VGeO4 (Cmmm, no. 65)
functional: PBEsol
calculated E_g: 0.00 eV

Ta2Nb3C2N3 (Amm2), +3.6% biaxial strain in the (001) plane
functional: PBEsol
cell volume per atom: 11.4 Å³/atom

CeLaCo2Si2 (P4mm, no. 99), under biaxial strain of +1% in the (001) plane, other dimensions fixed
functional: PBEsol
average nearest-neighbor distance ⟨d_NN⟩: 2.534 Å
min. Co–1NN distance: 2.310 Å
maximum first-shell bond length around cobalt: 2.339 Å

Pt (Fm-3m)
functional: r2SCAN
bulk modulus B_0: 273 GPa
experiment: bulk modulus = 273 GPa (300 K, Vinet fit, IXS)

zinc metavanadate (C2, no. 5), under uniaxial strain of +0.5% in the [001] direction
functional: PBEsol
m_e*: 3.35 m_0

Mn3Ir20B6 (Fm-3m)
functional: PBE
largest atomic spin magnetic moment: 3.650 Bohr magnetons

chloromagnesite (anhydrous magnesium chloride), P = 4 GPa
functional: GW (G₀W₀@PBE)
calculated E_g: 8.21 eV
experiment: MgCl2 (R-3m) at ambient pressure: band gap = 9.2 eV

LaPdGa6 (P4/mmm, no. 123), (110) biaxial strain, ε = -2.4%
functional: PBE
cell volume per atom: 19.3 Å³/atom

YScInN3 (I4mm)
functional: GW (G₀W₀@PBE)
calculated E_g: 1.44 eV

Be2ZnCdO4 (Pm, no. 6), under uniaxial strain of -1.5% in the [100] direction
functional: PBEsol
m_e*: 0.31 m_0

cubic perovskite SrNbO3 (Pm-3m), -3% uniaxial strain along [001], other dimensions held
functional: PBEsol
average nearest-neighbor distance ⟨d_NN⟩: 2.143 Å
min. Sr–1NN distance: 2.799 Å
maximum first-shell bond length around strontium: 2.841 Å

Li4CuF5 (R-3m, no. 166)
functional: PBE
m_e*: 1.59 m_0